| crystal | space group | method | remark | bulk elastic modulus [GPa] |
|---|---|---|---|---|
| PbSc₄Ge₃ | Cm | PET-OMAD-S (machine-learned potential) | - | 86 |
| Sn₂GeSe₂S | Cm | GGA-PBEsol | - | 45 |
| CoZrMg | Cmcm | HSE | - | 75 |
| AuHf₄GeN₂ | P6̄m2 | MACE-MPA-0 (machine-learned potential) | - | 150 |
| Ti2NiAl3 | P3m1 | GGA-PBEsol | - | 112 |
| chalcopyrite magnesium germanium arsenide | - | r²SCAN | - | 60 |
| GaB₂NSb₂ | P3m1 | PET-MAD-S 1.6 (machine-learned potential) | - | 102 |
| InCuBe₂Te₄ | I4̄2m | GGA-PBEsol | - | 55 |
| SnMnNa₂Se₄ | I4̄ | r²SCAN | - | 25 |
| Ge₂Bi₂Te₃Se₃ | Cm | DFT-LDA | - | 27 |
| Sn₄Pt₃ | C2/m | GGA-PBEsol | - | 119 |
| Ti₂HfN | Cmmm | GGA-PBEsol | - | 157 |
| SnHgCuAgS₄ | I4̄ | PET-OMat-S (machine-learned potential) | - | 56 |
| In₂GeI₄ | C2/m | GGA-PBEsol | - | 15 |
| Ba2MgSeO6 | Fm-3m | HSE | - | 129 |
| TiCoNiAl3 | I4/mmm | MACE-MPA-0 (machine-learned potential) | - | 156 |
| Li₈Po₃Te | Pm3̄m | PET-MAD-S 1.6 (machine-learned potential) | - | 25 |
| Cd₆S₅Te | P3m1 | PET-OMat-S (machine-learned potential) | - | 49 |
| AlNbO4 | F-43m | GGA-PBEsol | - | 96 |
| tungsten triselenide (WSe₃) | P2₁/c | PET-MAD-S 1.6 (machine-learned potential) | doubtful | 65 |
| Cu₂NaPSe₄ | I4̄2m | PET-OMAD-S (machine-learned potential) | - | 51 |
| Ir₄LaSr | F4̄3m | PET-OMat-S (machine-learned potential) | - | 152 |
| NaGaGeS4 | I-4 | GGA-PBEsol | - | 25 |
| TlBiCl6 | P312 | rVV10 | - | 12 |